Simulation summary

crystal	symmetry	theory	result	experiment
normal spinel Mg$_2$TiO$_4$	-	r2SCAN meta-GGA	crystal density 3.62 g/cm3; energy relative to competing phases 0 meV atom⁻¹; crystal binding energy relative to isolated atoms 5.95 eV per atom	density 3.52 g/cm³ (single crystal, synthetic octahedral crystals, specific gravity)
SrCuScS$_3$	Cmcm, no. 63	vdW-DF3-opt2	crystal density 4.13 g/cm3; energy relative to competing phases -51 meV atom⁻¹	-
Cs$_2$NaIrF$_6$	P-3m1, no. 164	r²SCAN+rVV10	crystal density 5.41 g/cm3; energy relative to competing phases 58 meV atom⁻¹; crystal binding energy relative to isolated atoms 4.09 eV per atom	-
NaV$_2$SiO$_6$	Cc, no. 9	r²SCAN+U	crystal density 3.63 g/cm3	-
Sc$_3$Ti$_2$VSi$_3$	Pmmn, no. 59	DFT (PBE)	crystal density 3.82 g/cm3; energy relative to competing phases 10 meV atom⁻¹; crystal binding energy relative to isolated atoms 5.34 eV per atom; density of states at the Fermi energy 0.82 per eV per atom	-
KLaTe$_4$	P4/nbm, no. 125	r²SCAN+rVV10	crystal density 5.36 g/cm3; energy relative to competing phases 7 meV atom⁻¹; crystal binding energy relative to isolated atoms 3.72 eV per atom	-
OsTeSe	Pmn2$_1$, no. 31	r2SCAN meta-GGA	crystal density 10.51 g/cm3; energy relative to competing phases 32 meV atom⁻¹; crystal binding energy relative to isolated atoms 4.48 eV per atom	-
K$_2$PbMnS$_4$	I222, no. 23	r2SCAN meta-GGA	crystal density 3.72 g/cm3; energy relative to competing phases 116 meV atom⁻¹; crystal binding energy relative to isolated atoms 3.37 eV per atom	-
RbCrSe$_2$	R3m, no. 160	r2SCAN meta-GGA	crystal density 4.93 g/cm3; energy relative to competing phases -23 meV atom⁻¹; crystal binding energy relative to isolated atoms 3.41 eV per atom	-
B$_9$O	C2/m, no. 12	r2SCAN meta-GGA	crystal density 2.55 g/cm3; energy relative to competing phases 26 meV atom⁻¹; crystal binding energy relative to isolated atoms 6.32 eV per atom	-
Mg$_3$NbGa$_3$	R-3m, no. 166	r2SCAN meta-GGA	crystal density 4.58 g/cm3; energy relative to competing phases 165 meV atom⁻¹; crystal binding energy relative to isolated atoms 2.94 eV per atom; density of states at the Fermi energy 0.28 per eV per atom	-
Cs5HoTe4	P-4m2	DFT (PBE)	crystal density 3.65 g/cm3; energy relative to competing phases 55 meV atom⁻¹	-